DFT results

[ωB97M-V/SMD//B3LYP-D4] hydrolysis of Si(OSiH₃)(OH)₂–OSiH₃ (a cluster mimicking SiO₂) at the Si–O bond promoted by H₃PO₄(aq), plus 3 explicit H2O, etchant conc. 1 M, proceeding associatively on a path other than the lowest found (remark: this method missed its lab check): activation free energy at 25 °C (largest rise from the reactants or any earlier minimum) = 91.7 kJ/mol
[ωB97M-V//ωB97X-D3(BJ)] gaseous Nb(OEt)3, name: triethoxoniobium: spin multiplicity of the ground state = 1